Calculations on a neutral Se vacancy (site 1 of 2) in NaPt2Se3 (P63mc) (24-atom cell) with DFT (PBE) yield a theoretical HOMO-LUMO gap of 0.000 eV. With DFT-LDA, we obtain for neutral F in an interstitial position in scandium aluminum nitride ScAlN2 (R3m) (calculated in a cell of 28 atoms) a maximum atomic displacement in the host lattice of 0.134 Å.